Simulation summary

| Compound | Symmetry | Method | Calculated band gap [eV] |
|---|---|---|---|
| CaPd3Ti4O12 | Im-3, no. 204 | DFT-HSE06 | 2.1 |